r2SCAN gives manganese silicide (Mn₃Si) in Pm3̄n, #223 (remark: doubtful: the run may have ended in a false, metastable or unconverged electronic or spin state) a net magnetic moment μ of 1.25 μB per atom.
WC predicts that the Mn-Co-Al compound Mn₂Co₃Al in Cmmm, #65 ((100)-plane biaxial strain: +2.25%, cell clamped out of plane) has a net magnetic moment μ of 1.34 μB per atom.
PBEsol predicts that the Fe-Ir compound FeIr₇ in Fm3̄m, #225 (at a pressure of 5 GPa) (remark: not the ground state) has a net magnetic moment μ of 0.39 μB per atom.
PBEsol predicts that sodium nickel oxide (NaNiO₂) in P2₁/c, #14 (+3% shear deformation between [100] and [010]) has a net magnetic moment μ of 0.25 μB per atom.
PBEsol predicts that scandium manganese silver carbide (Sc₂MnAgC) in P4/mmm, #123 (under uniaxial strain of +1% in the [001] direction) has a net magnetic moment μ of 0.00 μB per atom.
r2SCAN predicts that the V-Co-Al compound VCo₃Al₂ in P4/mmm, #123 has a net magnetic moment μ of 0.38 μB per atom.
rVV10 gives Ta2MoVS8 in Pmm2 a net magnetic moment μ of 0.15 μB per atom.
v2-sregTM gives the Re-Fe-In compound ReFe₂In in Fm3̄m, #225 a net magnetic moment μ of 0.59 μB per atom.